{"formula": "trigonal SSb", "sg": "No. 164", "case": "Bi(Sb) center (site 2 of 3), 1 in 18", "xc": "HSE06+D3(BJ)", "calculated gap between filled and empty levels [eV]": 0.134}
{"formula": "monoclinic AsGa₄P₂Sb", "sg": "No. 6", "xc": "DFT (PBEsol)", "calculated gap between filled and empty levels [eV]": 0.000}
{"formula": "rhombohedral La₂O₆RuSr", "sg": "No. 148", "case": "Sr(La)⁰ center, 30-atom cell", "xc": "DFT (PBEsol)", "calculated gap between filled and empty levels [eV]": 0.049}
{"formula": "orthorhombic As₂GaIn₃Sb₂", "sg": "No. 25", "case": "Pb(In) center (site 2 of 2), 1 in 12", "xc": "N12", "calculated gap between filled and empty levels [eV]": 0.000}